Simulation summary

PBEsol ΔSCF on r2SCAN geometries run on B4 zinc monoxide, Mg_Zn–Hᵢ center, charge +1, atom: Zn with 4 O at 1.90 to 2.26 Å and 3 Zn at 2.73 to 2.74 Å, 2.1 Å from the defect (remark: such values missed their lab check, which had only other elements) finished: E_B(Zn 2p) − E_B(Zn 2p, perfect crystal) = 1.03 eV
a collision-limit estimate on ωB97M-V//PBE0-D3(BJ) run on the gas-phase reaction Mo(PF3)5 → Mo(PF3)4 + PF3 (remark: not checked against measurements) finished: upper bound on log10(k∞/s⁻¹) at 200 °C = 0.8, upper bound on log10(k∞/s⁻¹) at 300 °C = 3.8, upper bound on log10(k∞/s⁻¹) at 400 °C = 6.0
PBEsol ΔSCF on r2SCAN geometries run on TiN(001)/amorphous HfO₂/TiN(001) with an excess of 5.2 O atoms nm⁻², O atom (bonded to 1 Mg at 1.91 Å and 2 Hf at 2.00 to 2.04 Å; bonded to the added Mg; 4.2 Å into the amorphous HfO2 from the electrode's outer plane) at Mg on Hf's site (3.1 Å into the amorphous HfO2 from the electrode's outer plane) in a stack (remark: atoms' shifts narrowly missed their lab check; one small model of the interface; the stack has a lower, rebuilt form) finished: O 1s core-level shift relative to the same atom in the defect-free structure = -0.44 eV, contribution of initial-state effects to the oxygen 1s XPS shift compared with the same atom without the defect = -0.62 eV, final-state term of ΔE_B(O 1s) relative to the same atom in the defect-free model = 0.18 eV
r2SCAN+rVV10 run on AlN(0001) with 0.75 ML NH₂ and 0.25 ML NH₃ on the top-layer Al atoms, band of the symmetric N-H stretch of weakly hydrogen-bonded NH2 bonded to Al (6 modes per cell), cell area 1.0 nm² (remark: the slab has an unscreened polarization field) finished: harmonic wave number of the lowest-energy mode in the band = 3477 cm⁻¹, max. harmonic freq. in the band = 3488 cm⁻¹
r2SCAN on r2SCAN+rVV10 geometries run on amorphous SiO₂ (low density), one CO molecule, at the bottleneck of one simulation cell, in a ring of 10 Si and 10 O, centered 2.86 Å from the nearest atom of the unperturbed glass, shortest O–O contact 2.92 Å (remark: not checked against measurements; the glass is a bond-switching model) finished: E_a for permeation (highest transition state on the easiest route through the glass vs. the free gas) = 0.02 eV, migration barrier from the lowest-energy site to the highest saddle point on the most favorable path through the glass = 0.13 eV
r2SCAN+rVV10 + transition-state theory with a kT/h prefactor run on non-defect Zn-O bond near the interface of a-InGaZn₄O₇ covered by a-Al₂O₃, 0.2 Å into the amorphous Al2O3 from interface 1, total charge 0, reaction: Zn-O + H2O → Zn-OH + H-O (remark: one path at one site in one model; not checked against measurements) finished: log10(k_f/s⁻¹) with zero-point energy correction at 125 °C = -4.4, log10(k_f/s⁻¹) with zero-point energy correction at 400 °C = 2.9, log10(k_reverse [s⁻¹]) at 125 °C, incl. ZPE = -2.9, log10(k_reverse [s⁻¹]) at 400 °C, incl. ZPE = 3.8
rev-vdW-DF2 run on elementary step PH₂* + * → PH* + H* on NiSi₂(111) with Si termination finished: d_TS(P-H), breaking bond = 1.55 Å, absolute value of the transition-state imaginary frequency, frozen slab = 329 cm⁻¹, q_ads(TS), net Bader charge = -0.26 e, zero-point energy contribution to the forward activation barrier = -0.06 eV
r2SCAN run on beta-trisilicon tetranitride, Hf_Si–P_Si center, charge -1, C1 but nearly Cs symmetry, local vibrational mode: the only one, mostly of atoms other than the defect's P, in a phonon gap (remark: the structure may be metastable in r2SCAN) finished: squared amplitude of the normalised mass-weighted eigenvector on one N atom at a distance of 1.70 Å from the defect P = 0.34, squared amplitude of the normalised mass-weighted eigenvector on one N atom at a distance of 1.71 Å from the defect P = 0.15, fraction of the mode's kinetic energy on a Si atom 2.49 Å from the defect's P atom = 0.07, fraction of the mode's kinetic energy on a Si atom 2.46 Å from the defect's P atom = 0.04, fraction of the mode's kinetic energy localized on the defect's P atom = 0.03
B2GP-PLYP-D3(BJ)//ωB97X-D3(BJ) run on gas-phase dissociation AlCl2(OiPr) → AlCl(OiPr) + Cl (remark: not checked against measurements) finished: bond dissociation energy at 0 K = 4.97 eV
r2SCAN + Boltzmann transport with a constant mean free path run on Sr2Rh (Fm-3m), r2SCAN structure (remark: this method missed its lab check; the lattice has imaginary phonons at 295 K in one or more functionals) finished: ordinary low-field Hall coefficient R_H at 295 K (negative for electrons) = -1.04 ×10⁻¹⁰ m³/C
r2SCAN run on GaAs (P63mc), slip by 1/3[1-100] on (0001), in the glide set finished: Burgers vector magnitude of the slip = 2.306 Å
HSE06 run on an adatom of Ti on free-standing monolayer 2H-MoS2 (remark: such sites, shapes and spins missed their lab check) finished: total spin moment, charge state +2 = 2 μB, d_min(Ti–S) in charge state +2 = 2.43 Å, perpendicular height of the Ti atom above the sheet's outermost atomic plane for q = +2 = 1.56 Å, net atomic charge of Ti from Bader analysis, charge state +2 = 1.44 e, total spin moment, charge state +1 = 3 μB, d_min(Ti–S) in charge state +1 = 2.40 Å
RPBE//rev-vdW-DF2 run on reaction Ni(dmap)2* + O* → Ni(CH3N(CH3)CH2C(CH3)O)(dmap)* + OH* on Ni(111), dmap: 1-dimethylamino-2-propoxide finished: reaction barrier referenced to the separately adsorbed reactants = 1.38 eV
r2SCAN+rVV10 run on t-phase (P42/nmc) Hf₀.₅Zr₀.₅O₂ with Al and Gd dopants on 6.25% and 6.25% of the cation sites and compensating vacancies on 3.12% of the O sublattice, stress-free, Hf₁₄Zr₁₄Al₂Gd₂O₆₂ SQS supercell, one configuration (remark: not checked against measurements; the tetragonal cell is distorted, and is tetragonal only on average) finished: smallest pseudocubic lattice constant = 5.095 Å, b_pc (a_pc ≤ b_pc ≤ c_pc) = 5.100 Å, largest of the three pseudocubic cell lengths = 5.154 Å
r2SCAN+rVV10 run on H-covered Si(111), neutral Ge atom on Si's site, 1.15 nm² cell (remark: this method missed its lab check) finished: segregation energy from the eighth atomic layer to the top atomic layer (negative if favourable) = 0.12 eV, segregation energy from the eighth atomic layer to the second atomic layer (negative if favourable) = 0.00 eV, segregation energy from the eighth atomic layer to the third atomic layer (negative if favourable) = 0.00 eV, segregation energy from the eighth atomic layer to the fourth atomic layer (negative if favourable) = 0.00 eV
harmonic transition-state theory on optB88-vdW//rev-vdW-DF2 run on the reaction MoO(CH3)Cl2* → Mo(CH3)Cl2* + O* on Mo(110) (remark: the same calculation in rev-vdW-DF2 missed its lab check on barriers; an earlier saddle may be higher; further bonds break past the saddle) finished: 300 °C reverse rate constant per site at unit coverages, log10(k/s⁻¹) = 9.1